DFT results

crystal; symmetry; theory; plasma energy ħω_p [eV]; RMS Fermi velocity [×10⁵ m/s]; resistivity–mean free path product (ρλ) [×10⁻¹⁶ Ω m²]; plasma frequency along the direction where it is lowest [eV]; maximum plasma frequency [eV]; ρ × λ (best axis) [×10⁻¹⁶ Ω m²]
ScZrP; P-62m, no. 189; r2SCAN meta-GGA; 2.81; 3.10; 21.1; 1.84; 4.11; 9.89